{"compound": "gas-phase dissociation SiCl2(OMe) → SiCl(OMe) + Cl", "method": "B2GP-PLYP-D3(BJ)//ωB97X-D3(BJ)", "remark": "not checked against measurements", "bond dissociation energy at 0 K [eV]": 2.69}
{"compound": "vapor-phase CHF2OCH3 splitting into neutral CHF2O and CH3 fragments", "system": "parent molecule: difluoromethyl methyl ether", "method": "ωB97M-V//ωB97X-D3(BJ)", "remark": "not checked against measurements", "bond dissociation energy at 0 K [eV]": 3.89}
{"compound": "gas-phase dissociation SnCl(OMe) → Sn(OMe) + Cl", "method": "B2GP-PLYP-D3(BJ)//ωB97X-D3(BJ)", "remark": "not checked against measurements", "bond dissociation energy at 0 K [eV]": 4.16}
{"compound": "gas-phase bond fission of GeF4(PH3) yielding GeF3(PH3) + F", "method": "B2GP-PLYP-D3(BJ)//ωB97X-D3(BJ)", "remark": "not checked against measurements", "bond dissociation energy at 0 K [eV]": 5.10}
{"compound": "the gas-phase dissociation TeH(NHMe) → Te(NHMe) + H", "method": "r2SCAN-D4//ωB97X-D3(BJ)", "remark": "not checked against measurements", "bond dissociation energy at 0 K [eV]": 2.46}
{"compound": "vapor-phase SeO(OH)2 splitting into neutral SeO(OH) and OH fragments", "method": "B2GP-PLYP-D3(BJ)//ωB97X-D3(BJ)", "remark": "not checked against measurements", "bond dissociation energy at 0 K [eV]": 2.80}
{"compound": "the gas-phase dissociation CH3CHFCH3 → iPr + F", "system": "parent molecule: 2-fluoropropane", "method": "PBE0-D3(BJ)//ωB97X-D3(BJ)", "remark": "not checked against measurements", "bond dissociation energy at 0 K [eV]": 4.73}
{"compound": "gas-phase dissociation Co(MeCp)(CO) → Co(CO) + MeCp", "method": "ωB97M-V//ωB97X-D3(BJ)", "remark": "not checked against measurements; spin-contaminated", "bond dissociation energy at 0 K [eV]": 3.74}
{"compound": "the gas-phase dissociation CH2OH → CH2 + OH", "system": "parent molecule: hydroxymethyl radical", "method": "ωB97M-V//ωB97X-D3(BJ)", "remark": "not checked against measurements", "bond dissociation energy at 0 K [eV]": 4.56}
{"compound": "gas-phase dissociation IrCp(CO)(NH3) → IrCp(CO) + NH3", "method": "r2SCAN-D4//ωB97X-D3(BJ)", "remark": "not checked against measurements; a ground state's spin is unsure", "bond dissociation energy at 0 K [eV]": 1.43}
{"compound": "gas-phase dissociation InH2Me → InH2 + CH3", "method": "PBE0-D3(BJ)//ωB97X-D3(BJ)", "remark": "not checked against measurements", "bond dissociation energy at 0 K [eV]": 2.63}
{"compound": "gas-phase dissociation InMe(Me-amd) → In(Me-amd) + CH3", "system": "Me-amd: N,N'-dimethylacetamidinato", "method": "PBE0-D3(BJ)//ωB97X-D3(BJ)", "remark": "not checked against measurements", "bond dissociation energy at 0 K [eV]": 0.92}
{"compound": "gas-phase dissociation SiMe2(OEt) → SiMe(OEt) + CH3", "method": "ωB97M-V//ωB97X-D3(BJ)", "remark": "not checked against measurements", "bond dissociation energy at 0 K [eV]": 2.08}
{"compound": "gas-phase dissociation SiMe(NH2)2 → Si(NH2)2 + CH3", "method": "CCSD(T)//ωB97X-D3(BJ)", "remark": "not checked against measurements", "bond dissociation energy at 0 K [eV]": 1.59}
{"compound": "gas-phase bond fission of MoCl(CO)2 yielding Mo(CO)2 + Cl", "method": "r2SCAN-D4//ωB97X-D3(BJ)", "remark": "not checked against measurements; a ground state's spin is unsure", "bond dissociation energy at 0 K [eV]": 4.32}
{"compound": "gas-phase dissociation MoOCl(OtBu) → MoO(OtBu) + Cl", "method": "B2GP-PLYP-D3(BJ)//ωB97X-D3(BJ)", "remark": "not checked against measurements", "bond dissociation energy at 0 K [eV]": 4.38}
{"compound": "gas-phase dissociation Sn(tBu) → Sn + tBu", "method": "ωB97M-V//ωB97X-D3(BJ)", "remark": "not checked against measurements; an atom's spin-orbit lowering may be too small", "bond dissociation energy at 0 K [eV]": 1.75}
{"compound": "B2H6(g) dissociating to BH3(g) + BH3(g)", "method": "CCSD(T)//ωB97X-D3(BJ)", "remark": "not checked against measurements", "bond dissociation energy at 0 K [eV]": 1.62}
{"compound": "gas-phase bond fission of InHF2 yielding InF2 + H", "method": "PBE0-D3(BJ)//ωB97X-D3(BJ)", "remark": "not checked against measurements", "bond dissociation energy at 0 K [eV]": 2.77}
{"compound": "gas-phase bond fission of AlHF2 yielding AlHF + F", "method": "r2SCAN-D4//ωB97X-D3(BJ)", "remark": "not checked against measurements", "bond dissociation energy at 0 K [eV]": 6.62}
{"compound": "gas-phase dissociation Hf(CH2SiMe3)Cl3 → Hf(CH2SiMe3)Cl2 + Cl", "method": "PBE0-D3(BJ)//ωB97X-D3(BJ)", "remark": "not checked against measurements", "bond dissociation energy at 0 K [eV]": 5.35}
{"compound": "gas-phase atomization of PtCl to Pt + Cl", "method": "ωB97M-V//ωB97X-D3(BJ)", "remark": "not checked against measurements; a ground state's spin is unsure", "bond dissociation energy at 0 K [eV]": 3.41}
{"compound": "gas-phase dissociation InMe2(O2CH) → InMe(O2CH) + CH3", "method": "CCSD(T)//ωB97X-D3(BJ)", "remark": "not checked against measurements", "bond dissociation energy at 0 K [eV]": 2.80}
{"compound": "vapor-phase Hf(NCO)4 splitting into neutral Hf(NCO)3 and NCO fragments", "method": "B2GP-PLYP-D3(BJ)//ωB97X-D3(BJ)", "remark": "not checked against measurements", "bond dissociation energy at 0 K [eV]": 5.73}
{"compound": "gas-phase dissociation Ru(CO)3(PMe3) → Ru(CO)2(PMe3) + CO", "method": "B2GP-PLYP-D3(BJ)//ωB97X-D3(BJ)", "remark": "not checked against measurements", "bond dissociation energy at 0 K [eV]": 2.01}
{"compound": "gas-phase dissociation Al(vinyl)Cl2 → AlCl2 + C2H3", "method": "PBE0-D3(BJ)//ωB97X-D3(BJ)", "remark": "not checked against measurements", "bond dissociation energy at 0 K [eV]": 3.76}
{"compound": "vapor-phase InCl(NH2) splitting into neutral InCl and NH2 fragments", "method": "CCSD(T)//ωB97X-D3(BJ)", "remark": "not checked against measurements", "bond dissociation energy at 0 K [eV]": 0.89}
{"compound": "the gas-phase dissociation AsH2(NMe2) → AsH2 + NMe2", "method": "B2GP-PLYP-D3(BJ)//ωB97X-D3(BJ)", "remark": "not checked against measurements", "bond dissociation energy at 0 K [eV]": 2.29}
{"compound": "gas-phase bond fission of RhOCl yielding RhO + Cl", "method": "ωB97M-V//ωB97X-D3(BJ)", "remark": "not checked against measurements", "bond dissociation energy at 0 K [eV]": 3.22}
{"compound": "gas-phase bond fission of AsHF2 yielding AsHF + F", "method": "ωB97M-V//ωB97X-D3(BJ)", "remark": "not checked against measurements", "bond dissociation energy at 0 K [eV]": 4.61}
{"compound": "gas-phase dissociation MoO2(acac)2 → MoO(acac)2 + O", "system": "acac: acetylacetonato", "method": "ωB97M-V//ωB97X-D3(BJ)", "remark": "not checked against measurements", "bond dissociation energy at 0 K [eV]": 4.98}
{"compound": "gas-phase dissociation Si(nPr)F3 → SiF3 + nPr", "method": "PBE0-D3(BJ)//ωB97X-D3(BJ)", "remark": "not checked against measurements", "bond dissociation energy at 0 K [eV]": 4.03}